DFT (PBEsol) run on PtRhAl2 (P4/mmm), pressurized to 12 GPa finished: density of electronic states g(E) within roughly 0.2 eV on either side of the Fermi level = 0.389 states/eV per atom
r2SCAN meta-GGA run on SiGe (P63/mmc) finished: density of electronic states g(E) within roughly 0.2 eV on either side of the Fermi level = 0.341 states/eV per atom, energy per atom referenced to the R-3m structure = 459.1 meV/atom
DFT (PBE) run on TaW4 (Fmmm) finished: density of electronic states g(E) within roughly 0.2 eV on either side of the Fermi level = 0.401 states/eV per atom
rSCAN run on Nb6PtAu (Pm-3), (001) in-plane biaxial strain of -1.6% finished: density of electronic states g(E) within roughly 0.2 eV on either side of the Fermi level = 1.143 states/eV per atom
PBE+D3(BJ) run on TaSn2S4Se2 (P-3m1) finished: density of electronic states g(E) within roughly 0.2 eV on either side of the Fermi level = 0.253 states/eV per atom
DFT-LDA run on TiNbB2 (P4/mmm), at the lattice parameters of TiNbC2 finished: density of electronic states g(E) within roughly 0.2 eV on either side of the Fermi level = 0.306 states/eV per atom, mean Fermi speed = 7.361 10⁵ m/s
r2SCAN meta-GGA run on Be2Ir4GaAl (R-3m), (0001) in-plane biaxial strain of -1.6% finished: density of electronic states g(E) within roughly 0.2 eV on either side of the Fermi level = 0.217 states/eV per atom, ΔE vs. the undeformed cell = 8.959 meV/atom, average of the two in-plane principal stresses (tension taken as positive) = -7.153 GPa
DFT (PBE) run on rhombohedral Sb (R-3m), at 2 GPa (remark: doubtful) finished: density of electronic states g(E) within roughly 0.2 eV on either side of the Fermi level = 0.082 states/eV per atom
revPBE+D3(BJ) run on SnCuO2 (P4mm) finished: density of electronic states g(E) within roughly 0.2 eV on either side of the Fermi level = 0.323 states/eV per atom, mean Fermi speed = 4.070 10⁵ m/s
DFT (PBE) run on Pb2ZrNbO6 (I4mm) finished: density of electronic states g(E) within roughly 0.2 eV on either side of the Fermi level = 0.386 states/eV per atom
DFT (PBEsol) run on hcp elemental cadmium (P63/mmc), pressurized to 4.5 GPa (remark: doubtful: the cell may not be fully relaxed) finished: density of electronic states g(E) within roughly 0.2 eV on either side of the Fermi level = 0.289 states/eV per atom, mean Fermi speed = 11.45 10⁵ m/s
DFT-LDA run on Co2AgCu (P-6m2) finished: density of electronic states g(E) within roughly 0.2 eV on either side of the Fermi level = 1.121 states/eV per atom, mean Fermi speed = 2.856 10⁵ m/s, spin polarization near EF = -68.93 %, largest single-site spin moment (m_max) = 1.491 Bohr magnetons
DFT (PBEsol) run on C5Si3 (P3m1), pressurized to 2 GPa finished: density of electronic states g(E) within roughly 0.2 eV on either side of the Fermi level = 0.182 states/eV per atom
DFT (PBEsol) run on L12 AgPt3 (Pm-3m), -4.5% uniaxial strain along [001] finished: density of electronic states g(E) within roughly 0.2 eV on either side of the Fermi level = 0.881 states/eV per atom, mean Fermi speed = 4.288 10⁵ m/s, ΔE vs. the undeformed cell = 10.99 meV/atom, uniaxial normal stress (compression negative) = -4.599 GPa
r2SCAN meta-GGA run on PtAgCu2 (R-3m), [0001] axis strained uniaxially by +1.6% finished: density of electronic states g(E) within roughly 0.2 eV on either side of the Fermi level = 0.349 states/eV per atom
DFT-LDA run on WVSeTe3 (P3m1), (0001) in-plane biaxial strain of +2.4% finished: density of electronic states g(E) within roughly 0.2 eV on either side of the Fermi level = 0.364 states/eV per atom, spin polarization near EF = -16.77 %, largest single-site spin moment (m_max) = 0.707 Bohr magnetons
AM05 run on Ag2CoSn (Fm-3m) finished: density of electronic states g(E) within roughly 0.2 eV on either side of the Fermi level = 1.186 states/eV per atom, mean Fermi speed = 2.595 10⁵ m/s, spin polarization near EF = -70.14 %, largest single-site spin moment (m_max) = 1.318 Bohr magnetons
r2SCAN meta-GGA run on Pt2Ni2GeSi3 (Pm), [010] axis strained uniaxially by +1% finished: density of electronic states g(E) within roughly 0.2 eV on either side of the Fermi level = 0.219 states/eV per atom
r2SCAN meta-GGA run on NaY2ScS4 (C2/m), [010] axis strained uniaxially by +1.5% (remark: doubtful: the average over energy may be far from the value at the Fermi level itself, and can even change the other way) finished: density of electronic states g(E) within roughly 0.2 eV on either side of the Fermi level = 0.340 states/eV per atom
rVV10 run on Li2ZrMoO4 (P-6m2), (0001) in-plane biaxial strain of -3% finished: density of electronic states g(E) within roughly 0.2 eV on either side of the Fermi level = 0.575 states/eV per atom
DFT (PBEsol) run on V2WCN2 (Amm2), (001) in-plane biaxial strain of +1.5% finished: density of electronic states g(E) within roughly 0.2 eV on either side of the Fermi level = 0.124 states/eV per atom, ΔE vs. the undeformed cell = 10.63 meV/atom, average of the two in-plane principal stresses (tension taken as positive) = 12.25 GPa
DFT (PBEsol) run on LiLaBi2 (P4/nmm), [110] axis strained uniaxially by +0.75% (remark: doubtful) finished: density of electronic states g(E) within roughly 0.2 eV on either side of the Fermi level = 0.316 states/eV per atom, ΔE vs. the undeformed cell = 0.136 meV/atom
r2SCAN meta-GGA run on Sn2PbSi5 (Pm) (remark: doubtful) finished: density of electronic states g(E) within roughly 0.2 eV on either side of the Fermi level = 0.015 states/eV per atom
DFT (PBE) run on platinum (Fm-3m) finished: density of electronic states g(E) within roughly 0.2 eV on either side of the Fermi level = 1.792 states/eV per atom, mean Fermi speed = 4.323 10⁵ m/s
TPSS run on WPtP2F2 (P3m1), pressurized to 1.5 GPa (remark: doubtful) finished: density of electronic states g(E) within roughly 0.2 eV on either side of the Fermi level = 0.321 states/eV per atom
r2SCAN meta-GGA run on IrO2, sheet finished: density of electronic states g(E) within roughly 0.2 eV on either side of the Fermi level = 0.845 states/eV per atom, average in-plane Young's modulus of the sheet = 136.2 N/m
DFT (PBE) run on Ni2AuAlSb2 (R3m), (0001) plane strained biaxially by -3.6%, remaining dimensions unchanged finished: density of electronic states g(E) within roughly 0.2 eV on either side of the Fermi level = 0.354 states/eV per atom
DFT (PBEsol) run on VTaSi4 (Amm2) finished: density of electronic states g(E) within roughly 0.2 eV on either side of the Fermi level = 0.572 states/eV per atom
r2SCAN meta-GGA run on NaCl-type iron mononitride (remark: not the ground state) finished: density of electronic states g(E) within roughly 0.2 eV on either side of the Fermi level = 0.702 states/eV per atom, mean Fermi speed = 5.162 10⁵ m/s, spin polarization near EF = -32.33 %, largest single-site spin moment (m_max) = 3.119 Bohr magnetons
DFT (PBEsol) run on Ag2KVF6 (Fm-3m) finished: density of electronic states g(E) within roughly 0.2 eV on either side of the Fermi level = 0.789 states/eV per atom, spin polarization near EF = 90.39 %, largest single-site spin moment (m_max) = 1.367 Bohr magnetons
r2SCAN meta-GGA run on HfTi4N5 (Immm) finished: density of electronic states g(E) within roughly 0.2 eV on either side of the Fermi level = 0.404 states/eV per atom
r2SCAN meta-GGA run on SbVAs2F2 (P-6m2), (0001) in-plane biaxial strain of -4.5% finished: density of electronic states g(E) within roughly 0.2 eV on either side of the Fermi level = 0.423 states/eV per atom